{"compound": "interface between Ru2Si and CdSe(0001)", "method": "DFT-r2SCAN", "areal energy density of the interface [J/m^2]": 1.22}
{"compound": "interface between Hf3Si2 and Cd2SeTe(110)", "method": "DFT-r2SCAN", "areal energy density of the interface [J/m^2]": 0.52}
{"compound": "TaGe2 on c-BN(001)", "method": "DFT-r2SCAN", "areal energy density of the interface [J/m^2]": 4.07}
{"compound": "interface between Zr2Rh and InP(100)", "method": "DFT-r2SCAN", "areal energy density of the interface [J/m^2]": -0.76}